formula	case	theory	remark	adsorption energy of the intact molecule, negative when bound [eV]
SiOCH model surface of methylated a-SiO2 (2.8 Si-CH3/nm², 1.4 OH/nm²)	RuO4 adsorbed on a full inhibitor layer of octylphosphonic acid (bound by OctPO3H2 + OH* → PC8H18O3* + H2O; 0.7 per nm²), supercell area of 1.45 nm²	optB88-vdW//r²SCAN+rVV10	not checked against measurements; one patch of a glass that a learned potential made; the slab may have a lower form	-0.49
amorphous HfO2 surface with an OH density of 6.7 nm⁻²	tetrakis(dimethylamido)hafnium adsorbed on a full inhibitor layer of acetylacetone (enol) (bound by Hacac + OH* → C5H7O2* + H2O; 3.3 per nm²), less one molecule per cell,, supercell area of 1.19 nm²	r²SCAN+rVV10	not checked against measurements; one patch of a glass that a learned potential made	-0.76
pristine TiN(100)	MoF6 adsorbed on a full inhibitor layer of pyridine (bound by pyridine → C5H4N* + ½ H2; 4.5 per nm²), supercell area of 1.78 nm²	r²SCAN+rVV10	not checked against measurements; its electronic state is in doubt; the adsorbed precursor is ionized, so this holds only at about one per cell	-2.36
clean W(110)	MoCl5 adsorbed on a full inhibitor layer of iodoethane (bound by EtI → C2H4* + I* + ½ H2; 2.7 per nm²), less one molecule per cell,, supercell area of 1.48 nm²	rev-vdW-DF2//r²SCAN+rVV10	not checked against measurements; the inhibitors move aside, over an unknown barrier; the reference layer relaxed to a lower form	-5.39
clean Cu(100)	(dimethylamino)trimethylsilane adsorbed, supercell area of 1.01 nm²	optB88-vdW//r²SCAN+rVV10	not checked against measurements	-0.90
clean Ru(0001)	tetrakis(tert-butoxo)hafnium adsorbed on a full inhibitor layer of (dimethylamino)trimethylsilane (bound by SiMe3(NMe2) → SiC5H14N* + ½ H2; 1.9 per nm²), supercell area of 1.57 nm²	optB88-vdW//r²SCAN+rVV10	not checked against measurements	-0.79
amorphous Ta2O5 surface with an OH density of 4.7 nm⁻²	tricarbonyl(2,3-dimethylbutadiene)ruthenium adsorbed, supercell area of 1.27 nm²	rev-vdW-DF2//r²SCAN+rVV10	not checked against measurements; one patch of a glass that a learned potential made; the slab has a lower form	-0.97
amorphous TiO2 surface with an OH density of 4.1 nm⁻²	TiCl4 adsorbed on a full inhibitor layer of aniline (bound by aniline + OH* → C6H6N* + H2O; 2.7 per nm²), supercell area of 1.46 nm²	rev-vdW-DF2//r²SCAN+rVV10	not checked against measurements; one patch of a glass that a learned potential made	-1.57
bare Pt(111)	tetrakis(dimethylamido)hafnium adsorbed on a full inhibitor layer of ethanol (bound by EtOH → C2H5O* + ½ H2; 4.2 per nm²), less one molecule per cell,, 1.67 nm² cell	optB88-vdW//r²SCAN+rVV10	not checked against measurements	-1.53
amorphous Al2O3 surface with an OH density of 7.2 nm⁻²	WOCl4 adsorbed, supercell area of 1.11 nm²	r²SCAN+rVV10	not checked against measurements; includes a surface proton's move; one patch of a glass that a learned potential made; the slab has a lower form	-1.79
a-Si3N4 with 4.3 NH2/nm² and 4.3 NH/nm²	Hf(NO3)4 adsorbed on a full inhibitor layer of acetylacetone (enol) (bound by Hacac + NH2* → C5H7O2* + NH3; 3.4 per nm²), supercell area of 1.16 nm²	HSE06-D3(BJ)//r²SCAN+rVV10	not checked against measurements; one patch of a glass that a learned potential made; the slab has a lower form	-1.50
clean Mo(110)	tricarbonyl(cycloheptatriene)molybdenum adsorbed on a full inhibitor layer of butylphosphonic acid (bound by BuPO3H2 → PC4H10O3* + ½ H2; 5.9 per nm²), supercell area of 1.54 nm²	r²SCAN+rVV10	not checked against measurements	-0.49